bixbyite In2O3 exposing an adsorbate-free (111) plane, surface In atom (bonded to 5 O, and to F of the adsorbate; 1.0 Å below the adsorbate-free surface's top heavy atom; one of 4 alike) beside reacted NF3 (split into NO (with O from the slab, on O) and 3 × F (on In)), 0.56 nm⁻² coverage
functional: r2SCAN+rVV10
remark: other products may be lower
shortest In–O bond length: 2.15 angstrom
max. In-O bond distance: 2.26 angstrom
distance from surface In to the bonded F atom of the adsorbate: 2.24 angstrom